CsKS (F-43m) by DD-RSH-CAM -> theoretical band gap 4.05 eV
ordered RuAl₀.₇₅In₂.₂₅ (P1), -1.2% biaxial strain parallel to (001) by HSE06 (remark: doubtful: the k-points may have missed a band edge, or a crossing of bands) -> theoretical band gap 0.18 eV
SrTiSi₂O₇ (Cmcm) by r²SCAN -> longest distance from O to its first shell of neighbours 1.665 Å
Na₂Al₂Po₃Te (Fmm2) by MS1 -> formation energy -0.52 eV/atom
ordered In₁.₅Al₀.₅AsBi (P3m1) by r²SCAN -> density 6.149 g/cm³, mean distance to the nearest neighbour 2.681 Å, lattice constant a 4.448 Å, lattice constant c 14.80 Å, mean distance from the Bi site to its 4 nearest neighbours 2.850 Å
Rb₂AuF (R3̄m) by r²SCAN-L -> volume 30.4 Å³/atom
LaYPt₂ (Amm2) by r²SCAN (remark: without LO-TO splitting) -> highest zone-center phonon 150 cm-1
LuZr₃In₂ (P3̄m1) by PET-OMat-S (machine-learned potential) -> bulk modulus 85 GPa